{"formula": "α-quartz silicon dioxide", "sg": "P3_221", "case": "Ge–F complex (Ge(Si)–F(i)), charge 0, spin 1/2, about C1 symmetry, nucleus: O with 2 Si at 1.61 Å, 2.75 Å from the atom with the most spin", "xc": "r²SCAN on HSE06 geometries", "remark": "HSE06, which gave the structure, may spread the hole too far; in a test radical the isotropic part was over 25% off the all-electron value", "isotropic hyperfine parameter a for ¹⁷O [MHz]": -7.83, "¹⁷O anisotropic hfi parameter (A∥ − a)/2 [MHz]": -3.45}
{"formula": "monoclinic HfO2", "sg": "P21/c", "case": "Ti on Hf's site, charge +1, spin 1/2, about C1 symmetry, nucleus: O with 1 Ti at 2.07 Å and 2 Hf at 2.23 to 2.27 Å, with the most spin", "xc": "DD-PBE0 on HSE06 geometries", "isotropic hyperfine parameter a for ¹⁷O [MHz]": -45.9, "¹⁷O anisotropic hfi parameter (A∥ − a)/2 [MHz]": -120, "¹⁷O NQCC [MHz]": -13.5, "site spin magnetisation (Voronoi-cell integration) [electrons]": 0.807}